HSE06 + SOC run on In0.1875Ga0.8125As0.25Sb0.75/In0.625Al0.375As0.5Sb0.5 (substrate: GaSb(001)) finished: CBO (In0.625Al0.375As0.5Sb0.5 relative to In0.1875Ga0.8125As0.25Sb0.75) = 0.156 eV, VBO (In0.1875Ga0.8125As0.25Sb0.75 relative to In0.625Al0.375As0.5Sb0.5) = 0.314 eV, theoretical energy gap of In0.1875Ga0.8125As0.25Sb0.75 = 0.313 eV, theoretical energy gap of In0.625Al0.375As0.5Sb0.5 = 0.784 eV
a dielectric-dependent hybrid + SOC run on LaLuO3/LaInO3 (substrate: LaInO3(001)) (remark: this method failed a lab check: barrier for electrons) finished: CBO (LaInO3 relative to LaLuO3) = -2.02 eV